crystal, case, theory, remark, co-adsorption energy of both molecules before reaction (negative if bound) [eV], reaction energy (from the separated reactants to the separated products) [eV], "reaction energy (from the separated reactants to the adsorbed products, before desorption) [eV]", desorption energy of both gaseous products [eV]
amorphous SiO₂ with a free OH density of 1.4 nm⁻², "etch step (*O)SiF3 + HF(g) + HF(g) → *OH + HF(g) + SiF4(g) (HF breaking the last Si-O back bond, with a second HF as the proton's relay; once the site has reacted with 2 HF), at the silicon atom originally bound to fluorine at 1.56, 1.57 and 1.58 Å and to oxygen at 1.59 Å, with the 1.59 Å bond being cleaved, 1.45 nm² slab model", r2SCAN+rVV10, "not checked against measurements; one patch of a glass that a learned potential made; one site of one small amorphous model; the surface is metastable, as it has a lower form", -1.25, 0.05, -0.96, 1.01
Ge(111) surface with each topmost Ge atom bonded to one H atom, "etch step (*Ge)SiH2(OH) + HF(g) + H2O(g) → *GeH + H2O(g) + SiH2F(OH)(g) (HF breaking the last Si-Ge back bond, with H2O as the proton's relay), cell area 1.25 nm²", HSE06-D3(BJ)//r2SCAN+rVV10, not checked against measurements, -0.91, -0.87, -1.37, 0.50